First-principles data

Compound, Symmetry, Theory, Result
monoclinic Ca7Ag16ZnSe16, "C2, No. 5", r²SCANh, calculated band gap 1.29 eV
monoclinic Al5Sb3Te3, "Cm, No. 8", r²SCAN+rVV10, volume 30.4 Å³ per atom
trigonal GeSb4Te4, "P-3m1, No. 164", r²SCAN+rVV10, net magnetic moment 0.00 μB per atom
monoclinic Rh7Ir3, "C2/m, No. 12", r2SCAN meta-GGA, net magnetic moment 0.00 μB per atom